crystal  space group  case  theory  remark  ionization potential (IP) [eV]
(1 0 0)-oriented AgLaO surface  P4/nmm  6.0 Å film  DFT (r2SCAN)  -  2.37
(1 0 0)-oriented KHI₂ surface  I4/mcm  7.9 Å film  DFT (r2SCAN)  -  6.61
Sr3CaS4  P4/mmm  (110) surface, 5.9 Å film  r2SCAN+D3(BJ)-ATM  -  4.79
(0 1 0)-oriented Al₅P₄As surface  Cm  7.8 Å film  DFT (r2SCAN)  -  5.94
RbKCd2As2  P-3m1  (11-20) surface, 9.0 Å film  DFT (r2SCAN)  -  3.87
(1 0 0)-oriented Al₅AsSb₄ surface  Imm2  4.3 Å film  r2SCAN+rVV10  -  5.50
TlHgCl3  Pnma  (010) surface, 8.6 Å film  hybrid DFT (HSE06)  -  7.27
(1 1 0)-oriented Si₂CGe surface  Fmm2  13.0 Å film  BEEF-vdW  -  4.94
(1 1 0)-oriented AlInSc₂N₄ surface  P4mm  6.7 Å film  DFT (r2SCAN)  -  3.90
CrLiBr₄  P2/m  freestanding sheet, 2 layers  HISS  -  7.85
(1 0 0)-oriented ReCs₂FBr₅ surface  I4mm  3.7 Å film  DFT (r2SCAN)  not the ground state  5.68
GaI2  C2  (100) surface, 16.5 Å film  r2SCAN+rVV10  -  6.60
(1 0 0)-oriented AuLiS₂ surface  C2/m  13.4 Å film  DFT (r2SCAN)  -  6.20
(1 1 0)-oriented ZrPbF₆ surface  Cmme  9.3 Å film  hybrid DFT (HSE06)  -  9.57
(1 1 0)-oriented BaSrCdPBi surface  Cmc2₁  13.3 Å film  PBEsol+D3  -  2.77
(0 1 0)-oriented TaBiO₄ surface  Cm  5.9 Å film  hybrid DFT (HSE06)  -  6.29